barium magnesium tin telluride (BaMgSn2Te4) (space group P2/m); PET-OMAD-S (machine-learned potential); Hill shear modulus: 20.11 GPa; Young's modulus (Voigt–Reuss–Hill average): 51.11 GPa; ν_VRH: 0.271; longitudinal wave velocity of the polycrystalline aggregate: 3.341 km/s; polycrystalline shear wave velocity: 1.874 km/s; ΘD (elastic): 193.7 K
Ti5Ru intermetallic (space group Cmmm), uniaxial [100] strain of +2%; optB86b-vdW; density of states N(E) averaged over approximately EF ± 0.2 eV: 1.289 states/eV per atom
scandium gallium aluminum nitride (Sc3GaAlN5) (space group R3m), uniaxial [0001] strain of +1.5%; HSEsol; theoretical band gap Eg: 3.30 eV
hafnium zirconium titanium oxide (HfZr2TiO8) (space group Pm), +3% (001) biaxial strain, out-of-plane dimension fixed; DFT-r2SCAN (remark: without LO-TO splitting); highest optical phonon frequency at Γ: 890 1/cm